DFT results

tetragonal TaSi (I4₁md, no. 109) by PBE → calculated density 10.14 g/cm3, mean nearest-neighbor separation 2.582 Å, a-axis length 3.413 Å, c 11.76 Å, avg. NN distance at the Si site (6 neighbors) 2.603 Å
cubic La₄As₃ (I4̄3d, no. 220) by PBEsol → calculated density 6.914 g/cm3, mean nearest-neighbor separation 3.005 Å, a-axis length 9.085 Å, avg. NN distance at the As site (8 neighbors) 3.149 Å